{"formula": "amorphous Si3N4 with 4.3 NH2 and 4.3 NH per nm²", "case": "etch step (*N)2SiF2 + HF(g) + HF(g) → (*N)SiF3 + *NH + HF(g) (HF breaking the Si-N back bond, with a second HF as the proton's relay; once the site has reacted with 1 HF), at the Si that starts bonded to F at 1.59, F at 1.61, N at 1.73 and N at 1.75 Å, whose 1.73 Å bond breaks, 1.16 nm² cell", "xc": "rev-vdW-DF2//r2SCAN+rVV10", "remark": "r2SCAN+rVV10 missed its lab check on barriers; a higher saddle may lie on the way; a proton is already shared or passed in the adsorbed state; its edge-sharing tetrahedra may be unusually reactive; one patch of a glass that a learned potential made; one site of one small amorphous model; the surface is metastable, as it has a lower form", "activation barrier (from the adsorbed state) [eV]": 1.48, "overall barrier (largest rise from any state to a later one, desorption included) [eV]": 1.56}
{"formula": "amorphous SiO2 with 2.1 OSiMe3 and 2.1 OH per nm²", "case": "etch step (*O)3Si(OSi(CH3)3) + HF(g) + NH3(g) → (*O)2SiF(OSi(CH3)3) + *OH + NH3(g) (HF breaking the Si-O back bond, with NH3 as the proton's relay), at the Si that starts bonded to O at 1.59, O at 1.61, O at 1.65 and O at 1.65 Å, whose 1.61 Å bond breaks, 1.45 nm² cell", "xc": "HSE06-D3(BJ)//r2SCAN+rVV10", "remark": "not checked against measurements; a better way to the gas may need less; one patch of a glass that a learned potential made; one site of one small amorphous model", "desorption energy of the gaseous product [eV]": 0.64}
{"formula": "HfC", "sg": "Fm-3m", "case": "chromium diffusion by exchange with a vacancy, on Hf's site, paired with a vacancy of Hf", "xc": "r2SCAN meta-GGA", "Bader charge of Cr (at the transition state) [e]": 1.34, "magnetic moment of Cr (at the transition state) [μB]": 2.03, "relaxation volume (at the transition state) [Å³]": -1.5, "shortest Cr-C distance (at the transition state) [Å]": 2.07}
{"formula": "reaction Ti(OH)3-OTi(OH)3 + CH3COOH (aq, Ti-O cleavage, TiO2 cluster model)", "case": "3 further explicit waters, etchant at 1 mol/L, a path on which the metal first binds the new group", "xc": "r2SCAN-D4/SMD//B3LYP-D4", "remark": "this method missed its lab check; includes the metal's uptake of water; the metal may hold too few waters; forms with a further bridge, which can be much lower, were left out", "Gibbs energy of the reactant complex relative to the separated reactants (25 °C) [kJ/mol]": -13.3, "Gibbs energy of the first transition state relative to the separated reactants (Ti-O forms, 25 °C) [kJ/mol]": -2.6, "Gibbs energy of the first intermediate relative to the separated reactants (with the bond whole and a new group other than water on the metal, 25 °C) [kJ/mol]": -23.1, "Gibbs energy of the second transition state relative to the separated reactants (H transfer, 25 °C) [kJ/mol]": -7.7, "Gibbs energy of the second intermediate relative to the separated reactants (with the bond whole and a new group other than water on the metal, 25 °C) [kJ/mol]": -9.7, "Gibbs energy of the product complex relative to the separated reactants (25 °C) [kJ/mol]": 20.8}
{"formula": "single Co adatom on Mo(110) with 0.25 ML Mg substituted into the top layer", "xc": "r2SCAN+rVV10", "remark": "functionals disagree on its spin; the added element's arrangement is assumed", "distance to the nearest Mo atom (at its lowest site) [Å]": 2.45, "height above the clean surface's outermost atom (at its lowest site) [Å]": 1.13, "Bader charge (at its lowest site) [e]": -0.50, "magnitude of its Hirshfeld spin moment (at its lowest site) [μB]": 1.98}
{"formula": "hydroxylated m-HfO2(001) at a bridging OH coverage of 7.6 nm⁻²", "case": "surface O atom (bonded to 2 Hf, and to Hf of the adsorbate; 0.1 Å below the adsorbate-free surface's top heavy atom; O-Hf 2.07 to 2.14 Å, O-adsorbate Hf 2.02 Å; one of 2 alike) beside the adsorbed product of the step O-H* + (O)2Hf(NEtMe)2* → (O)3Hf(NEtMe)* + HNEtMe (earlier: Hf(NEtMe)4 binds at O-H and loses NEtMe as HNEtMe, then the grafted group loses NEtMe as HNEtMe to another O-H), coverage 0.95 per nm²", "xc": "PBEsol ΔSCF on r2SCAN+rVV10 geometries", "remark": "its lab check passed, but had no case like this; the product may have lower forms", "core-level O 1s binding energy (from the vacuum level of the adsorbate-free surface, calibrated to one measured line) [eV]": 535.18, "core-level O 1s binding-energy shift (relative to the substrate's own line) [eV]": -0.22}
{"formula": "amorphous indium gallium zinc oxide with an atomic ratio of In:Ga:Zn = 10:1:1", "case": "O atom (bonded to 3 In and 1 Ga at 1.86 to 2.61 Å), defect-free, quenched sample 5", "xc": "HSE06 on r2SCAN geometries", "remark": "such values missed their lab check; a learned potential made the glass", "quadrupole coupling C_Q of ¹⁷O [MHz]": 2.68}
{"formula": "MgO", "case": "Pb_Mg defect, charge +1, spin 1/2, about Oh symmetry, nucleus: O with 5 Mg at 2.02 to 2.16 Å and 1 Pb at 2.24 Å, 2.24 Å from the atom with the most spin, mean of 6 alike", "xc": "HSE06 hybrid DFT", "isotropic ¹⁷O hyperfine coupling a [MHz]": -76.5, "axial ¹⁷O hyperfine coupling b (A∥ = a + 2b) [MHz]": -18.5, "quadrupole coupling eQVzz/h of ¹⁷O [MHz]": -1.68, "field-gradient asymmetry η": 0.00, "net spin on the atom (in its Voronoi cell) [electrons]": 0.108, "net s spin on the atom (in its PAW sphere) [electrons]": 0.009}
{"formula": "ZnO", "case": "(Mg_Zn + Sn_Zn) complex, charge +1, spin 1/2, about Cs symmetry, nucleus: Mg with 4 O at 1.94 to 2.02 Å, part of the defect, 3.3 Å from the atom with the most spin", "xc": "HSE06 hybrid DFT", "remark": "probably depends on the cell's size; the isotropic part lacks core polarization", "principal ²⁵Mg hyperfine value (smallest in size) [MHz]": -2.80, "principal ²⁵Mg hyperfine value (middle in size) [MHz]": -2.85, "principal ²⁵Mg hyperfine value (largest in size) [MHz]": -3.10}
{"formula": "first intermediate of the wet-etch step in which aqueous NH2O⁻ breaks the Si-Si bond of SiF3-SiH3 (cluster model of silicon)", "case": "3 further explicit waters, etchant at 1 mol/L, associative path; at this point: adduct", "xc": "ωB97M-V/SMD//B3LYP-D4", "Si-Si Wiberg bond order (bond to the leaving group)": 0.89, "intrinsic atomic orbital charge on the central Si [e]": 1.63, "intrinsic atomic orbital charge on the leaving Si [e]": 0.29, "Si-N Wiberg bond order (new bond)": 0.43}
{"formula": "indium zinc oxide (amorphous, 5 In per 1 Zn)", "case": "O atom (bonded to 4 In; 3.07 Å from the defect) at an O vacancy (charge +2; the missing O was bonded to 4 In; nearest metals In at 2.2 Å, In at 2.2 Å, In at 2.4 Å, In at 2.4 Å and In at 3.0 Å)", "xc": "r2SCAN meta-GGA", "remark": "not checked against measurements; a learned potential made the glass; without the cell's charged background, about 0.2 eV higher per unit of positive charge; with the core hole its sign may differ", "initial-state O 1s binding-energy shift (relative to its element's mean in the defect-free film) [eV]": -0.23, "initial-state O 1s binding-energy shift (relative to the same atom without the defect) [eV]": -0.02}
{"formula": "HfN", "sg": "Fm-3m", "case": "niobium diffusion by exchange with a vacancy, on Hf's site, paired with a vacancy of Hf", "xc": "optB86b-vdW on r2SCAN geometries", "remark": "not checked against measurements; activation energies built on it missed their lab check", "migration barrier (in all three dimensions) [eV]": 4.61, "top of the highest hop in which the guest moves (above the lowest guest-vacancy pair) [eV]": 4.61}
{"formula": "alpha-quartz GeO2", "sg": "P3121", "case": "B on Ge's site, net spin 2 μB at charge +1 and 1 μB at charge 0, in a metastable form at charge 0", "xc": "r2SCAN meta-GGA", "remark": "the same atoms are lower as another defect; this method missed its lab check", "transition level above valence band (+1/0) [eV]": 0.02, "transition level below conduction band (+1/0) [eV]": 4.20}
{"formula": "4H-polytype SiC(0001) carrying one H on every surface Si atom", "case": "reaction Si-H* + InMe3 → Si-InMe2* + CH4 (ligand exchange on a hydrogen-ended surface), 0.98 nm² cell", "xc": "transition-state theory on r2SCAN+rVV10", "remark": "not checked against measurements; on the hexagonally stacked one of this polytype's two terraces", "log10 of the rate of crossing the barrier in s⁻¹ (from the gas at 1 Torr, per free site, 100 °C)": -17.7, "log10 of the rate of crossing the barrier in s⁻¹ (from the gas at 1 Torr, per free site, 200 °C)": -14.0, "log10 of the rate of crossing the barrier in s⁻¹ (from the gas at 1 Torr, per free site, 300 °C)": -11.6, "log10 of the rate of crossing the barrier in s⁻¹ (from the gas at 1 Torr, per free site, 400 °C)": -9.8, "log10 of the rate constant of crossing the barrier in s⁻¹ (from the adsorbed state, 100 °C)": -10.0, "log10 of the rate constant of crossing the barrier in s⁻¹ (from the adsorbed state, 200 °C)": -5.2}
{"formula": "cubic In2O3", "case": "N_O defect, net spin 1 μB at charge 0 and 0 μB at charge -1", "xc": "DD-r2SCAN", "transition level above valence band (0/-1) [eV]": 2.54, "transition level below conduction band (0/-1) [eV]": 0.98}
{"formula": "isolated Cu adatom on Al(111) under 3% biaxial tensile strain", "xc": "RPBE", "remark": "not checked against measurements", "hopping diffusion barrier in the easiest direction [eV]": 0.034, "barrier for exchange with a surface atom [eV]": 0.189}